{"formula": "Ta-Au compound TaAu", "sg": "P4/mmm", "xc": "PET-OMat-S (machine-learned potential)", "shear modulus (Hill average) [GPa]": 71.46, "Young's modulus (Hill average) [GPa]": 190.8, "elastic constant C11 [GPa]": 268.1, "elastic constant C12 [GPa]": 140.0, "elastic constant C13 [GPa]": 159.3, "elastic constant C33 [GPa]": 280.3}
{"formula": "Ta-Ag compound Ta3Ag", "sg": "Pm-3n", "xc": "EAM (force field)", "shear modulus (Hill average) [GPa]": 51.94, "Young's modulus (Hill average) [GPa]": 141.6, "elastic constant C11 [GPa]": 297.2, "elastic constant C12 [GPa]": 110.7, "elastic constant C44 [GPa]": 34.36, "Poisson's ratio (Hill average)": 0.363}
{"formula": "manganese aluminum silicide Mn2Al2Si", "sg": "P-3m1", "xc": "MACE-MPA-0 (machine-learned potential)", "shear modulus (Hill average) [GPa]": 56.65, "Young's modulus (Hill average) [GPa]": 145.6, "elastic constant C11 [GPa]": 188.0, "elastic constant C12 [GPa]": 104.2, "elastic constant C13 [GPa]": 47.63, "elastic constant C33 [GPa]": 239.7}
{"formula": "ordered YP0.25As0.25Sb0.5", "sg": "P2/m", "xc": "PET-OMAD-S (machine-learned potential)", "shear modulus (Hill average) [GPa]": 42.52, "Young's modulus (Hill average) [GPa]": 106.8, "Poisson's ratio (Hill average)": 0.256, "longitudinal speed of sound in a polycrystal [km/s]": 4.763, "transverse speed of sound in a polycrystal [km/s]": 2.726, "elastic Debye temperature [K]": 306.0}
{"formula": "Ta-Co-Ti compound TaCo4Ti5", "sg": "P4/mmm", "xc": "SevenNet-0 (machine-learned potential)", "remark": "doubtful: it relaxed to a cell whose proportions differ from the given one's by over 8%", "shear modulus (Hill average) [GPa]": 26.37, "Young's modulus (Hill average) [GPa]": 75.45, "elastic constant C11 [GPa]": 199.2, "elastic constant C12 [GPa]": 172.2, "elastic constant C13 [GPa]": 169.0, "elastic constant C33 [GPa]": 209.5}
{"formula": "CaY2O4", "sg": "Fd-3m", "xc": "r²SCAN", "shear modulus (Hill average) [GPa]": 49.20, "Young's modulus (Hill average) [GPa]": 129.9, "elastic constant C11 [GPa]": 166.6, "elastic constant C12 [GPa]": 97.89, "elastic constant C44 [GPa]": 62.58}
{"formula": "SrCu3Ge4O12", "sg": "Im-3", "case": "on the lattice of SrCu3Sn4O12", "xc": "MACE-MPA-0 (machine-learned potential)", "shear modulus (Hill average) [GPa]": 17.62, "Young's modulus (Hill average) [GPa]": 49.28, "elastic constant C11 [GPa]": 149.1, "elastic constant C12 [GPa]": 47.11, "elastic constant C44 [GPa]": 6.97, "Poisson's ratio (Hill average)": 0.399}
{"formula": "strontium lead telluride Sr5PbTe6", "sg": "P-31m", "xc": "PET-MAD-S 1.6 (machine-learned potential)", "shear modulus (Hill average) [GPa]": 21.06, "Young's modulus (Hill average) [GPa]": 52.91, "elastic constant C11 [GPa]": 57.44, "elastic constant C12 [GPa]": 24.64, "elastic constant C13 [GPa]": 23.12, "elastic constant C33 [GPa]": 70.04}
{"formula": "magnesium lead mercury selenide MgPbHg6Se8", "sg": "Pm", "xc": "PET-OMat-S (machine-learned potential)", "shear modulus (Hill average) [GPa]": 8.88, "Young's modulus (Hill average) [GPa]": 24.78, "Poisson's ratio (Hill average)": 0.395, "longitudinal speed of sound in a polycrystal [km/s]": 2.735, "transverse speed of sound in a polycrystal [km/s]": 1.141, "elastic Debye temperature [K]": 121.8}
{"formula": "ordered ZnS0.5Se0.25Te0.25", "sg": "Aem2", "xc": "PET-OMAD-S (machine-learned potential)", "shear modulus (Hill average) [GPa]": 29.20, "Young's modulus (Hill average) [GPa]": 75.93, "highest zone-centre vibration of the computed cell [cm⁻¹]": 309.2, "energy relative to the I-42m order [meV/atom]": -7.290, "Poisson's ratio (Hill average)": 0.300, "longitudinal speed of sound in a polycrystal [km/s]": 4.509}
{"formula": "B5P2AsSb2", "sg": "P1", "case": "P1 order with 56% unlike pairs", "xc": "MACE-MPA-0 (machine-learned potential)", "shear modulus (Hill average) [GPa]": 58.51, "Young's modulus (Hill average) [GPa]": 154.0, "highest zone-centre vibration of the computed cell [cm⁻¹]": 506.5, "energy relative to the C2 order [meV/atom]": 6.394, "Poisson's ratio (Hill average)": 0.316, "Vickers hardness (empirical estimate) [GPa]": 8.834}
{"formula": "HgCd2SnS4", "sg": "Cmmm", "xc": "PET-MAD-S 1.6 (machine-learned potential)", "shear modulus (Hill average) [GPa]": 20.33, "Young's modulus (Hill average) [GPa]": 55.07, "Poisson's ratio (Hill average)": 0.355, "longitudinal speed of sound in a polycrystal [km/s]": 3.706, "transverse speed of sound in a polycrystal [km/s]": 1.758, "elastic Debye temperature [K]": 212.7}
{"formula": "Nb-Al-Mo compound Nb3Al2Mo4", "sg": "P-3m1", "xc": "MACE-MPA-0 (machine-learned potential)", "shear modulus (Hill average) [GPa]": 56.80, "Young's modulus (Hill average) [GPa]": 155.3, "elastic constant C11 [GPa]": 277.3, "elastic constant C12 [GPa]": 155.6, "elastic constant C13 [GPa]": 143.3, "elastic constant C33 [GPa]": 318.1}
{"formula": "RbKGeF6", "sg": "P312", "xc": "r²SCAN", "shear modulus (Hill average) [GPa]": 8.48, "Young's modulus (Hill average) [GPa]": 22.43, "elastic constant C11 [GPa]": 47.90, "elastic constant C12 [GPa]": 32.60, "elastic constant C13 [GPa]": 13.16}
{"formula": "sodium tin molybdenum nitride Na2SnMoN4", "sg": "I-4", "xc": "GGA-PBEsol", "shear modulus (Hill average) [GPa]": 32.59, "Young's modulus (Hill average) [GPa]": 84.54, "elastic constant C11 [GPa]": 115.0, "elastic constant C12 [GPa]": 38.17, "elastic constant C13 [GPa]": 58.47}
{"formula": "InGaAs2", "sg": "Pmm2", "xc": "r²SCAN", "remark": "doubtful: the cell is unstable against strain in DFT", "shear modulus (Hill average) [GPa]": 22.64, "Young's modulus (Hill average) [GPa]": 61.04, "Poisson's ratio (Hill average)": 0.348, "longitudinal speed of sound in a polycrystal [km/s]": 3.846, "transverse speed of sound in a polycrystal [km/s]": 1.857, "elastic Debye temperature [K]": 224.7}
{"formula": "Sc2GaAlN4", "sg": "P4mm", "xc": "GGA-PBEsol", "shear modulus (Hill average) [GPa]": 154.6, "Young's modulus (Hill average) [GPa]": 375.1, "elastic constant C11 [GPa]": 423.1, "elastic constant C12 [GPa]": 59.09, "elastic constant C13 [GPa]": 149.7}
{"formula": "titanium tantalum cadmium carbide Ti3TaCd2C2", "sg": "P3m1", "case": "on the lattice of Ti3TaIn2C2", "xc": "PET-MAD-S 1.6 (machine-learned potential)", "shear modulus (Hill average) [GPa]": 74.55, "Young's modulus (Hill average) [GPa]": 187.6, "elastic constant C11 [GPa]": 232.3, "elastic constant C12 [GPa]": 67.02, "elastic constant C13 [GPa]": 80.69, "elastic constant C33 [GPa]": 243.5}
{"formula": "BaGeAs2O8", "sg": "C2/m", "xc": "r²SCAN", "shear modulus (Hill average) [GPa]": 45.98, "Young's modulus (Hill average) [GPa]": 113.0, "Poisson's ratio (Hill average)": 0.229, "longitudinal speed of sound in a polycrystal [km/s]": 5.213, "transverse speed of sound in a polycrystal [km/s]": 3.091}
{"formula": "yttrium gold antimonide Y4Au3Sb", "sg": "I4/mmm", "xc": "PET-MAD-S 1.6 (machine-learned potential)", "shear modulus (Hill average) [GPa]": 23.08, "Young's modulus (Hill average) [GPa]": 62.86, "elastic constant C11 [GPa]": 107.4, "elastic constant C12 [GPa]": 59.66, "elastic constant C13 [GPa]": 59.32, "elastic constant C33 [GPa]": 111.3}
{"formula": "FeS", "sg": "P-6m2", "case": "on the lattice of TiS", "xc": "r²SCAN", "remark": "doubtful", "shear modulus (Hill average) [GPa]": 43.24, "Young's modulus (Hill average) [GPa]": 112.7, "elastic constant C11 [GPa]": 151.1, "elastic constant C12 [GPa]": 52.21, "elastic constant C13 [GPa]": 60.50, "elastic constant C33 [GPa]": 227.9}
{"formula": "BaSrHgSn", "sg": "F-43m", "xc": "LDA", "shear modulus (Hill average) [GPa]": 22.17, "Young's modulus (Hill average) [GPa]": 55.32, "elastic constant C11 [GPa]": 60.47, "elastic constant C12 [GPa]": 24.56, "elastic constant C44 [GPa]": 25.53, "Poisson's ratio (Hill average)": 0.248}
{"formula": "CsHgInCl6", "sg": "P312", "xc": "PET-OMat-S (machine-learned potential)", "shear modulus (Hill average) [GPa]": 4.10, "Young's modulus (Hill average) [GPa]": 11.18, "elastic constant C11 [GPa]": 25.71, "elastic constant C12 [GPa]": 16.01, "elastic constant C13 [GPa]": 8.87, "elastic constant C33 [GPa]": 13.52}
{"formula": "WSn3S4Se4", "sg": "R3m", "xc": "SevenNet-l3i5 (machine-learned potential)", "shear modulus (Hill average) [GPa]": 14.74, "Young's modulus (Hill average) [GPa]": 38.04, "elastic constant C11 [GPa]": 47.29, "elastic constant C12 [GPa]": 19.83, "elastic constant C13 [GPa]": 19.17, "elastic constant C33 [GPa]": 63.85}